Computed values

Compound; System; Functional; Remark; Area-normalised count of contacts from film titanium to electrode strontium [per nm²]; Shortest contact distance between film Ti and electrode Sr atoms [angstrom]; Mean separation of film Ti and electrode Sr atoms in contact across the interface [angstrom]; Area-normalised count of contacts from film lead to electrode strontium [per nm²]; Shortest contact distance between film Pb and electrode Sr atoms [angstrom]; Mean separation of film Pb and electrode Sr atoms in contact across the interface [angstrom]
a shorted capacitor of tetragonal (P4mm) PbTiO3 (001) on SrO-ended SrRuO3(001) and under SrO-ended SrVO3(001); 17 cation planes thick, ending in TiO2, cubic perovskite SrRuO3 and cubic perovskite SrVO3 strained to fit the film, abrupt single-domain model, polarized away from the top interface, at the interface that the polarization points away from; r2SCAN+rVV10; not checked against measurements; 26.6; 3.38; 3.38; 6.6; 4.07; 4.07